Formula & Symmetry & Functional & Result \\
\hline
LaMgPd$_4$Ga$_2$ & R$\bar{3}$m, rhombohedral & r²SCAN & ⟨V$_{Bader}$⟩(La) 22.4 Å^3; ⟨V$_{Bader}$⟩(Mg) 5.1 Å^3; ⟨V$_{Bader}$⟩(Pd) 21.3 Å^3; ⟨V$_{Bader}$⟩(Ga) 15.0 Å^3 \\
Rb$_2$AgVTe$_4$ & Fddd, orthorhombic & r²SCAN+rVV10 & ΔE$_f$ -0.71 eV/atom \\
Co$_3$Si$_4$ & C2/m, monoclinic & r²SCAN & mean Bader effective charge Q$_B$ of Co -0.56 e; mean Bader effective charge Q$_B$ of Si 0.42 e \\
AlMnSm$_{3}$S$_{7}$ & No. 173 & r²SCAN & in-plane electron effective mass m*$_{ab}$ 5.1 m_0; m$_e$* along c 1.5 m_0 \\
CsTlAl$_2$Cl$_8$ & R$\bar{3}$, rhombohedral & r²SCAN+rVV10 & VB1–VB2 splitting 0.42 eV \\
Zr$_5$CSb$_3$ & P6$_3$/mcm, hexagonal & r²SCAN & ε′(633 nm) 5.3; ε$_2$ at 633 nm 22 \\
Ag3CuCl8 & C2/m & r²SCAN+rVV10 & net magnetic moment μ 0.00 μB per atom \\
LiTiTe$_2$ & P$\bar{3}$m1, trigonal & r²SCAN & L* 65; CIE 1976 a* coordinate -2; color parameter b* 3; metric chroma C*$_{ab}$ 3 \\
YAu$_2$Ga$_2$ & I4/mmm, tetragonal & r²SCAN & Au–Ga nearest-neighbor distance 2.63 Å; Y–Au nearest-neighbor distance 3.15 Å \\
La$_2$Pt$_4$P$_3$ & I$\bar{4}$m2, tetragonal & r²SCAN & free-carrier plasma energy without interband screening 2.81 eV; lowest of the three principal unscreened plasma energies 1.62 eV; lowest plasmon excitation energy 14.21 eV; solar absorptance α$_s$ (opaque) 53 %; visible light transmission (VLT) through a 10 nm film 32 %; width of the hyperbolic region 0.04 eV \\
Ag3Zn & P63/mmc & r²SCAN & L* 96; CIE 1976 a* coordinate -2; color parameter b* 8; metric chroma C*$_{ab}$ 8 \\
La2Co4AlGe3 & P-4m2 & r²SCAN & net magnetic moment μ 0.00 μB per atom \\
Ra$_2$GdSbO$_6$ & Fm$\bar{3}$m, cubic & r²SCAN & magnetisation μ$_{0M}$ 0.52 T \\
DyPdSn & Pnma & r²SCAN & absorptive part of the interband relative permittivity at 0.5 eV 32; absorptive part of the interband relative permittivity at 0.75 eV 18; absorptive part of the interband relative permittivity at 1 eV 18; absorptive part of the interband relative permittivity at 1.25 eV 19; absorptive part of the interband relative permittivity at 1.5 eV 17; absorptive part of the interband relative permittivity at 2 eV 13 \\
Ca$_2$ZnRuO$_6$ & C2/m, monoclinic & r²SCAN & ruthenium site moment 1.10 Bohr magnetons \\
Sr$_5$Pt$_2$Zn$_5$ & C2/m, monoclinic & r²SCAN & Pt 5d PDOS per atom integrated over occupied states 9.5; DOS-weighted average of E − E$_F$ over occupied Pt 5d states -3.09 eV; Zn 3d PDOS per atom integrated over occupied states 10; DOS-weighted average of E − E$_F$ over occupied Zn 3d states -7.39 eV \\
LaIrIn$_4$ & Pmma, orthorhombic & r²SCAN & L* 82; CIE 1976 a* coordinate -3; color parameter b* 7; metric chroma C*$_{ab}$ 8 \\
Zr3GaN & Cmcm & r²SCAN & ΔE$_f$ -1.19 eV/atom \\
Zr$_2$Ni$_3$Zn & P6$_3$/mmc, hexagonal & r²SCAN & absolute value of eQV_zz/h at the nickel nucleus 4.89 MHz; highest-frequency Ni NQR line 2.78 MHz; EFG V$_{zz}$ (Zn) -2.48 ×10²¹ V/m²; Zn-site field-gradient asymmetry parameter 0.00; absolute value of eQV_zz/h at the zinc nucleus 7.31 MHz; highest-frequency Zn NQR line 2.19 MHz \\
LaPdAl & P$\bar{6}$2m, hexagonal & r²SCAN & maximum ρλ over the transport axes 28.8 ×10⁻¹⁶ Ω m² \\
Zr(NH$_2$)$_2$F$_2$ & C2/m, monoclinic & HSE & calculated electronic band gap 4.22 eV \\
Cs$_2$Cd$_3$SiAs$_4$ & C222, orthorhombic & r²SCAN+SOC & r2SCAN band gap with spin-orbit coupling 0.65 eV \\
SrNiRhAs$_2$ & P4/nmm, tetragonal & r²SCAN & absorptive part of the interband relative permittivity at 0.5 eV 37; absorptive part of the interband relative permittivity at 0.75 eV 32; absorptive part of the interband relative permittivity at 1 eV 31; absorptive part of the interband relative permittivity at 1.25 eV 28; absorptive part of the interband relative permittivity at 1.5 eV 19; absorptive part of the interband relative permittivity at 2 eV 15 \\
LaYRuCu & F$\bar{4}$3m, cubic & r²SCAN & La 5d partial density of states at the Fermi level per eV per La atom 0.65; La 4f partial density of states at the Fermi level per eV per La atom 0.080; Y 4d partial density of states at the Fermi level per eV per Y atom 0.47; Ru 4d partial density of states at the Fermi level per eV per Ru atom 0.71; Cu 3d partial density of states at the Fermi level per eV per Cu atom 0.090 \\